Task: estimate the optB88-vdW result for WSSe [P3̄m1] (P3̄m1 ordered phase, 15% dissimilar pairs) (remark: doubtful: it includes the strain energy of another functional's geometry).
Answer: energy relative to the P3m1 order 2.467 meV/atom

Q: What does PET-MAD-S 1.6+D3(BJ) (machine-learned potential) give for MoSSe [P6₃mc]?
A: The energy relative to the P3m1 order is -2.546 meV/atom.

Task: estimate the DFT (PBEsol) result for ordered ZnSe₀.₅Te₀.₅ [P1].
Answer: energy relative to the P3m1 order -5.030 meV/atom

Task: estimate the r2SCAN meta-GGA result for ZrNbN2 [R-3m] (remark: doubtful).
Answer: energy relative to the P3m1 order -13.18 meV/atom

Q: What does r2SCAN meta-GGA give for CdZnO2 [Pmn21] (Pm order with 50% unlike pairs) (remark: doubtful: it includes the strain energy of another functional's geometry)?
A: The energy relative to the P3m1 order is -35.20 meV/atom.

Q: What does vdW-DF-C09 give for ordered WS₀.₅Se₁.₅ [P6̄m2] (P6̄m2 ordered phase, 20% dissimilar pairs) (remark: doubtful: it includes the strain energy of another functional's geometry)?
A: The energy relative to the P3m1 order is 0.692 meV/atom.